DFT results

crystal & method & input bandgap (HSE06+SOC) [eV] \\
\hline
3R-copper indium oxide & r2SCAN's bands fitted to HSE06's (with spin-orbit coupling) & 1.68 \\